DFT results

Q: What does r²SCAN+rVV10 give for tetragonal Cu₂Gd₂As₃O (P4/nmm)?
A: The formation energy per atom is -1.42 eV/atom.

Q: What does DFT-r2SCAN give for monoclinic Pd₂CoSe₄ (C2/m)?
A: The formation energy per atom is -0.27 eV/atom.